We ran HSE06-D3(BJ)//r2SCAN+rVV10 on a neutral C atom on Si's site in H-terminated Si(001)-(2×1) under +3.0% in-plane strain (2.51 nm² cell) (remark: r2SCAN+rVV10 missed its lab check) and found that its E<sub>seg</sub>(9→1), top layer, negative = favourable is -1.17 eV, its energy change on moving the atom from the ninth to the second layer is -0.44 eV, its ΔE<sub>seg</sub> (L9 → L3, trough site between dimer rows), <0 favourable is 0.55 eV, its layer-9-to-layer-3 segregation energy, beneath-dimer-row position, negative values favour segregation is -0.66 eV, its fourth-layer segregation energy between the dimer rows, referenced to the ninth layer, negative if favourable is 0.32 eV and its ΔE(9→4) under a dimer row, negative when favorable is -0.47 eV.